DFT results

Sr2TiZrO6 in I4/m, no. 87; DFT-PBEsol (remark: doubtful); hole effective mass (harmonic mean over directions) 2.038 m0